Simulation summary

Ag at the coincidence boundary between Ru (0001) and 3C-SiC (111) terminated by Si, one solute atom per 0.76 nm², with SiC strained 1.4% and 1.4% to fit a 4:3 surface-cell match at 30° rotation
functional: PBEsol
remark: not checked against measurements; an idealized interface, with no sites tried inside the SiC
ΔE_seg for the most stable segregation site, bulk Ru substitutional reference (negative = attractive): -1.07 eV

reaction Ru(CO)5* → Ru(CO)4* + CO* on Al-terminated RuAl(100) whose surface already holds 6.2 CO per nm², 1.61 nm² of surface per periodic cell
functional: r²SCAN+rVV10//rev-vdW-DF2
remark: the same calculation in rev-vdW-DF2 missed its lab check on clean surfaces' barriers; any barrier to entering the layer is left out
apparent activation energy relative to the gas-phase reactant: -1.94 eV

freestanding (110)-oriented rutile TiO2 (P42/mnm) film 6 cation layers thick, p(2×1), clean surfaces, 2 Al on Ti sites plus 1 O vacancy per 38 Å², dopants one cation layer below the surface
functional: one-shot HSE06 on r²SCAN+rVV10 orbitals and geometries
remark: not checked against measurements
solution energy (taking up corundum and giving off rutile TiO2): 0.944 eV per Al

a-In-Zn-O (cation ratio In:Zn = 1:1), O atom (bonded to 4 In; 3.99 Å from the defect) at interstitial H (charge -1; as a hydroxyl; nearest metals Zn at 2.5 Å, Zn at 2.5 Å, In at 2.6 Å, In at 2.9 Å and In at 3.1 Å)
functional: HSE06 on r²SCAN geometries
remark: such values missed their lab check; a learned potential made the glass; it may ionize in a larger cell; metals trap two of the electrons, and in HSE06 such forms are almost never as stable as charge +1; includes a lasting rearrangement of the glass; the sign means little, as η is near 1
oxygen-17 quadrupolar coupling C_Q: -3.35 MHz

InAlP2 (P-4m2) with Se on 6.25% of the P sites (1.4×10²¹ cm⁻³), ordered alloy, periodic array of neutral dopants, at the undoped r2SCAN lattice, no spin-orbit coupling
functional: r2SCAN
remark: the same calculation in HSE06 missed its lab check; the sampled k-points may miss some valleys
electron optical mass in the jellium-doped pure host at equal carrier density: 0.445 m_e
bare plasma frequency ω_p of the dopant-free host with equally many electrons in jellium: 2.05 eV

a-Ga-Zn-O (cation ratio Ga:Zn = 1:5), O atom (bonded to 4 Zn; 3.32 Å from the defect) at an O vacancy (charge +2; the missing O was bonded to 5 Zn; nearest metals Zn at 2.3 Å, Zn at 2.3 Å, Zn at 2.4 Å, Zn at 2.6 Å and Zn at 2.7 Å)
functional: r2SCAN
remark: such values missed their lab check; a learned potential made the glass; includes a lasting rearrangement of the glass
oxygen-17 quadrupolar coupling C_Q: 3.27 MHz
EFG asymmetry parameter η: 0.37

ferroelectric o-phase (Pca21) HfO2 (001) layer between two grounded Mo-terminated MoN (0001) contacts, thickness 8 cation planes, NiAs-structured MoN strained in plane to the ferroelectric, atomically sharp interfaces, monodomain, polarization with respect to the cubic fluorite phase
functional: RPBE on r²SCAN+rVV10 geometries
remark: not checked against measurements; the electrode is strained by up to 5.7%
electric field across the film thickness (negative when opposing the polarisation): 3.6 MV/cm

CuGaP2S6 monolayer with the CuInP2S6 prototype structure, relaxed from a polar start, dipole up
functional: HSE06 on r²SCAN+rVV10 geometries
remark: not checked against measurements; another form is lower than the polar one
E_v(K) vs. top-surface vacuum level: -6.474 eV
vacuum-aligned CBM at the Gamma point (top-side vacuum reference): -3.819 eV

pristine β-Ga2O3(010), reaction Ga* + 3 HCl(g) + 2 PEt3(g) → Ga vacancy holding 3 H + GaCl3(PEt3)2(g) at a top Ga atom (originally bonded to 3 O), simulation cell with a 1.37 nm² cross-section parallel to the surface
functional: ωB97M-V//r²SCAN+rVV10
remark: not checked against measurements; the surface is metastable, as it has a lower form
overall reaction energy per removed atom: -6.18 eV

bare β-Si3N4(0001), Hf atom (bonded to 4 N, and to 3 N of the surface) of intact adsorbed Hf(NEtMe)4, coverage 0.67 per nm²
functional: r²SCAN on r²SCAN+rVV10 geometries
remark: the surface is metastable, as it has a lower form; partly dissociated, with a bond stretched by over 18%; less sure, as electrons probably drifted into a level that the hole pulls down
q_Bader(Hf) with the core hole (hole charge included): 2.39 e
Bader electrons gained by the adsorbate upon core-hole creation (overestimates the charge transfer): 0.50

wurtzite AlN (P63mc), Sc on Al's site next to interstitial N, charge +1, spin 1, about Cs symmetry, nucleus: Sc with 6 N at 2.02 to 2.55 Å, part of the defect, 2.14 Å from the atom with the most spin
functional: DD-PBE0 on HSE06 geometries
remark: transition-metal guests' couplings missed their lab check
isotropic component of the ⁴⁵Sc hyperfine interaction: -1.14 MHz
anisotropic hyperfine constant b of ⁴⁵Sc (A∥ = a + 2b): 2.89 MHz

InGaZnO4 (P2/m), Al on Ga's site next to interstitial F, with its cations ordered, net spin 2 μB at charge +1 and 1 μB at charge 0
functional: HSE06
remark: the same atoms are lower as another defect
mass-weighted displacement ΔQ between charge states +1 and 0: 3.71 amu^½ Å
largest atomic displacement between the +1 and 0 charge states: 0.26 Å

Si0.5Ge0.5(100) surface with OH on the Si atom and H on the Ge atom of every dimer, on alternating sides of the dimer row, etch step (*Ge)2(*GeH)Si(OH) + H2O(g) → (*Ge)(*GeH)Si(OH)2 + *GeH (H2O breaking the Si-Ge back bond), Si center, neighbors before reaction O (1.66 Å), Ge (2.38 Å), Ge (2.39 Å) and Ge (2.46 Å), scission of the 2.39 Å bond, 1.22 nm² cell
functional: rev-vdW-DF2//r²SCAN+rVV10
remark: r2SCAN+rVV10 missed its lab check on barriers; one random arrangement of the alloy
intrinsic activation barrier (referenced to the adsorbed reactants): 1.40 eV
transition-state energy minus the sum of the isolated reactant energies: 0.80 eV
E_a,rev: 1.18 eV

amorphous Ga-Zn oxide (Ga:Zn = 2:1), O atom (bonded to 3 Ga; 2.71 Å from the defect) at an O vacancy holding one H (charge +1; as H on metal; the missing O was bonded to 2 Ga and 1 Zn; nearest metals Zn at 1.9 Å, Ga at 2.0 Å, Ga at 2.5 Å, Ga at 3.1 Å and Ga at 3.2 Å)
functional: r2SCAN
remark: not checked against measurements; a learned potential made the glass; without the cell's charged background, about 0.2 eV higher per unit of positive charge; with the core hole its sign may differ
ΔE_B(O 1s, initial state) with respect to the pristine-film O average: 0.67 eV
ΔE_B(O 1s, initial state) with respect to the same site in the defect-free cell: 0.04 eV

oxygen vacancy (V_O) close to the interface of gallium-terminated GaAs(001) with Al2O3, 5.9 Å into the amorphous Al2O3 from interface 2, the lower cation-terminated (001) face of GaAs against Al2O3, at a site bonded to 3 Al
functional: HSE06
remark: one site in one model; a metastable level; this method missed its lab check; includes rebonding
mass-weighted displacement ΔQ between charge states +1 and 0: 10.5 amu^½ Å

O vacancy near the interface of monoclinic-phase HfO2(001) on an amorphous SiO2 layer, 0.5 Å into the monoclinic HfO2 from interface 2, total charge 0, reaction: the O vacancy + H2 → 2 H on its cations
functional: r²SCAN+rVV10 + transition-state theory with a kT/h prefactor
remark: one path at one site in one model; not checked against measurements
log10(k_rev/s⁻¹) with zero-point energy correction at 125 °C: -19.8
log10(k_rev/s⁻¹) with zero-point energy correction at 400 °C: -6.2

HfO2 (Pca21), Ti on Hf's site next to Y on Hf's site, charge 0, spin 1/2, about C1 symmetry, nucleus: Hf with 7 O at 2.04 to 2.22 Å, 3.19 Å from the atom with the most spin
functional: r²SCAN on HSE06 geometries
remark: hardly checked against measurements for such a metal; a lower, rearranged state exists; the electron may be partly the host's own; the isotropic part lacks core polarization
¹⁷⁷Hf isotropic hyperfine parameter a_iso: -5.55 MHz
¹⁷⁷Hf anisotropic hyperfine parameter b (A∥ = a + 2b): -0.20 MHz

aqueous conversion of [BaCl(H2O)7]⁺ (distorted dodecahedral, singlet) to [BaCl(H2O)6]⁺ (pentagonal bipyramidal, singlet), balancing H2O in the liquid state
functional: ωB97M-V/SMD//B3LYP-D4 with no outer waters
remark: not checked against measurements
standard Gibbs free energy change at 25 °C: 5.7 kJ mol⁻¹

aqueous-phase oxidation of GeH2(OH)-TeGeH3 (a model cluster for GeTe) with Br2 at the Ge-Te bond, reactants plus 3 explicit H2O, etchant conc. 1 M, multistep oxidative route
functional: ωB97M-V/SMD//B3LYP-D4
remark: this method missed its lab check; the change with temperature is unreliable
ΔG‡ at 80 °C (maximum rise in G from the reactants or any prior minimum): 40.0 kJ mol⁻¹
lg(k/s⁻¹) per bond from Eyring theory at 80 °C and c(etchant) = 1 mol/L: 6.9

3C-SiC (F-43m), Mn on Si's site, net spin 4 μB at charge -1 and 5 μB at charge -2
functional: r2SCAN
remark: one charge would lose its carrier to a band
mass-weighted displacement ΔQ between charge states -1 and -2: 0.71 amu^½ Å
largest atomic displacement between the -1 and -2 charge states: 0.06 Å

amorphous In-Ga-Zn oxide (In:Ga:Zn = 1:2:1), O atom (bonded to 2 In and 2 Zn; 2.98 Å from the defect) at an O vacancy holding two H (charge +2; as one H on metal and a hydroxyl; the missing O was bonded to 2 Ga and 1 Zn; nearest metals Ga at 1.7 Å, Zn at 2.1 Å, Ga at 2.9 Å, Ga at 3.1 Å and Zn at 3.3 Å)
functional: r2SCAN
remark: such values missed their lab check; a learned potential made the glass; includes a lasting rearrangement of the glass
oxygen-17 quadrupolar coupling C_Q: 1.83 MHz
EFG asymmetry parameter η: 0.73

otherwise H-passivated Ge(110) surface, reaction SiCl3* + H* → SiCl2* + HCl(g) (elimination from an adsorbed fragment; the group's Cl leaves with the other site's H) at two bonded surface atoms (Ge-SiCl3 and Ge-H), cell cross-section 1.36 nm² parallel to the surface
functional: RPBE//r²SCAN+rVV10
remark: not checked against measurements; a state with two lone dangling bonds may have a lower, spin-polarized form; other bonds change too
reverse barrier from the adsorbed products: 0.54 eV

bare (110) surface of rutile GeO2, etch step *GeF + HF(g) → *GeF-F + H (on 1 O) (HF splitting its H-F bond; once the site has reacted with 1 HF), computational cell spanning 1.07 nm² in the surface plane
functional: rev-vdW-DF2//r²SCAN+rVV10
remark: not checked against measurements; other bonds change too; sensitive to the slab's thickness
ΔE_rxn from isolated reactants to product: 0.05 eV

a Si dangling bond (backed by three N) with As in place of the Si near the interface of Si3N4 on the polar faces of Al0.25Ga0.75N, 1.0 Å into the amorphous Si3N4 from interface 2, the N face, (000-1), of Al0.25Ga0.75N against Si3N4
functional: TASK
remark: one site in one model; includes a wider rearrangement of the stack; the same calculation in HSE06 missed its lab check
-1/-2 trap level above the Al0.25Ga0.75N valence band edge: 3.43 eV

rhombohedral barium titanate, phosphorus on the oxygen site
functional: HSE06
remark: an unsure finite-size correction; the host's gap is unsure; not checked against measurements
E(7+/5+) - E_VBM: 2.03 eV
E_CBM - E(7+/5+): 2.13 eV

HCOOH* decomposition to HCOO* + H* over Ru(10-15) in the presence of coadsorbed ethylcyclopentadienyl (EtCp) at 1.8 nm⁻², 1.69 nm² of surface per periodic cell
functional: rev-vdW-DF2
breaking O-H bond distance at the TS: 1.32 Å
magnitude of the imaginary vibrational wavenumber at the saddle point, slab kept rigid: 1069 1/cm
q_Bader(ads) at the TS: -0.41 e
ZPE correction to E_a,fwd: -0.17 eV

elementary step Si2H6* → SiH3SiH2* + H* on CoSi(100) (Co/Si termination, Cl precoverage 8.5 nm⁻²), 1.17 nm² of surface per periodic cell
functional: optB88-vdW//rev-vdW-DF2
remark: not checked against measurements; the surface itself rearranges; it may split as it lands; the layer rearranges into a higher form than its reference, and a lower one may exist
ΔE of reaction with adsorbates at infinite separation: 1.30 eV

a Si vacancy near the interface of SiO2 on relaxed Si0.5Ge0.5(001), 0.8 Å into the Si0.5Ge0.5 from interface 2, at a site bonded to 1 Ge + 2 O + 1 Si
functional: HSE06
remark: one site in one model; the defect moves or rebonds away from this site; this method missed its lab check
isotropic hyperfine coupling constant A_iso of the 29Si nucleus with the most spin density, charge state -1: -434.6 MHz

reactant complex of the gas-phase ligand exchange Nb((CH3)3CN)(N(CH3)2)3 + Zn(C2H5)2 → Nb((CH3)3CN)(N(CH3)2)2(C2H5) + Zn(N(CH3)2)(C2H5), S = 0
functional: ωB97X-D3(BJ)
r_Zn–N (bond formed during the reaction): 2.42 Å
bond order (Mayer) of the Zn–N bond formed on going from reactants to products: 0.11

parallel bilayer of GaSe-type GaTe in AbbA AbbA stacking, stacking order: bottom → top, anions: uppercase
functional: r²SCAN+rVV10
remark: not checked against measurements
relative energy with respect to AbbA BccB stacking: 81.28 meV per unit cell
spacing of the atomic planes bounding the van der Waals gap: 4.325 Å

short-circuited HfN(111)/ZnO(0001)/HfN(111) capacitor with a wurtzite film and Hf-terminated electrodes, 8 cation layers thick, rock-salt HfN strained to match the film, single domain
functional: r²SCAN+rVV10
remark: not checked against measurements; an interface reacted; sensitive to the k-mesh; a band edge is near the Fermi level in r2SCAN+rVV10, so carriers may spill into the film
displacement field D in the middle of the film: 84.4 μC/cm2

HfZrO4 (Cmmm), interstitial K
functional: r2SCAN
remark: the spin is unsure; a lower state may be missing
number of unpaired spins in charge state +1: 0.0
number of unpaired spins in charge state 0: 1